* Sc5SiTe5 in C2/m, (010) surface: r²SCAN+rVV10 E_surf 0.54 J m⁻²
* (0 1 0) orthorhombic B2Cr2Si surface in Cmmm, spin-paired calculation: r2SCAN E_surf 2.03 J m⁻²
* (2 0 1) monoclinic Cd2HfO4 surface in C2/m: r2SCAN (remark: perhaps lowered by a distortion) E_surf 0.79 J m⁻²
* (1 0 0) tetragonal Ag2BInSe4 surface in I-4: r2SCAN E_surf 0.53 J m⁻²
* (1 0 0) triclinic SSiTe surface in P-1: r2SCAN E_surf 0.04 J m⁻²
* (1 1 1) orthorhombic BaO5Sn2 surface in Pbam: r2SCAN E_surf 1.13 J m⁻²
* (12-35) rhombohedral Nb4Ru surface in R-3m: r2SCAN E_surf 2.71 J m⁻²
* (1 0 3) chalcopyrite As2GeMg surface: r²SCAN+rVV10 E_surf 0.86 J m⁻²
* (0 0 1) tetragonal InSe4Zn2 surface in I-4: r²SCAN+rVV10 E_surf 0.24 J m⁻²
* (1 0 0) tetragonal Nb2O6Sc surface in P4_2/mnm: r2SCAN E_surf 0.85 J m⁻²
* Li2YTa2O7 in I4/mmm, (103) surface: r2SCAN E_surf 0.66 J m⁻²
* MoF3 in R-3c, (01-12) surface: r2SCAN E_surf 0.78 J m⁻²
* (1 0 -1) double perovskite Ca2InO6Ta surface: r²SCAN+rVV10 E_surf 1.55 J m⁻²
* (1 0 -1) monoclinic Na4PbSe6Si2 surface in C2: r²SCAN+rVV10 E_surf 0.48 J m⁻²
* (11-20) rhombohedral In3O6Sn surface in R-3: r2SCAN E_surf 0.58 J m⁻²
* Sc2Se3 in Pnma, (010) surface: r²SCAN+rVV10 E_surf 0.69 J m⁻²
* (3 1 0) orthorhombic Ge6N8Sr surface in Imm2: r2SCAN E_surf 1.74 J m⁻²
* (1 0 0) triclinic O10Sn4Ti surface in P-1: r²SCAN+rVV10 E_surf 1.58 J m⁻²
* (21-30) hexagonal CIn3Zr5 surface in P6_3/mcm: r2SCAN E_surf 1.57 J m⁻²
* (0 1 1) orthorhombic C3N8O6 surface in P2_12_12: r²SCAN+rVV10 E_surf 0.15 J m⁻²
* Ca2GaGeN in P21/m, (001) surface: r2SCAN E_surf 0.73 J m⁻²
* (0 1 -1) triclinic Au2F8Ge surface in P-1: r²SCAN+rVV10 E_surf 0.17 J m⁻²
* ZrTiInN in P-3m1, (10-11) surface: r2SCAN E_surf 1.59 J m⁻²
* Cd2(SO4)(OH)2 in C2/c, (110) surface: r2SCAN E_surf 0.48 J m⁻²